Calculated properties

Q: What does hybrid DFT (HSE06) give for H interstitial in amorphous In-Hf-O (In:Hf = 5:1) (remark: a learned potential made the glass; not checked against measurements; some of its traps are shallow in r2SCAN, and may ionise in a larger cell)?
A: The standard deviation over sites of the energy as a hydroxyl beside two trapped electrons less that as a hydride (charge -1) is 0.40 eV.